At the LDA level, the (11-20) Al7Cu surface [R-3m] (4.3-Å-thick slab) (remark: doubtful: it includes the strain energy of another functional's geometry) shows a surface formation energy of 1.30 J/m^2. According to LDA, a neutral Sb-on-In antisite in zinc-blende InSb [F-43m] (32-atom cell) (remark: doubtful: the moment doesn't fit the electron count, so bands are partly filled on this k-mesh) has a total spin moment m_s of the cell of 0.741 Bohr magnetons and a highest spin moment of any atom of 0.143 Bohr magnetons. At the PBE+D3(BJ) level, Ga2CO [P3m1] shows an electronic DOS in a window of about ±0.4 eV centered on the Fermi energy of 0.103 states/eV per atom. At the PBEsol level, Si_Ge[0] in ordered Sn0.5Ge0.25Si0.25O2 [Cmm2] (48-atom supercell, referenced to the pure elements) (remark: doubtful) shows an energy of formation of -2.61 eV. At the r²SCAN level, Y_i[0] in ordered YGa0.5In0.5N2 [R-3m] (32-atom supercell, referenced to the pure elements) (remark: doubtful) shows an energy of formation of 0.96 eV. According to LDA, SnNaP [P63mc] has a formation energy of -0.32 eV/atom. According to PBE, NiRuHf2 [P4/mmm] has an atomic volume of 16.6 Å3/atom. According to PBE, the (100) alpha-CdSO4 surface (9.9-Å-thick slab) has an E_vac − E_VBM of 7.62 eV. At the PET-OMat-S (machine-learned potential) level, ScTiB4 [Immm] shows an atomic volume of 9.3 Å3/atom. According to PBEsol, Ga_Si (site 3 of 4) in ordered Hf0.5Ti0.5Si2 [Amm2] (with 25% gallium) (remark: doubtful) has a c-axis length of 13.92 Å. At the r²SCAN level, the (100) Mn2YGeC surface [Cmcm] (7.4-Å-thick slab) shows a magnetic moment of 0.91 μB/atom. According to PET-OMat-S (machine-learned potential), NbMoPd2Si2 [Pmn21] (remark: without LO-TO splitting) has an ω_max(Γ) of 388 cm^-1.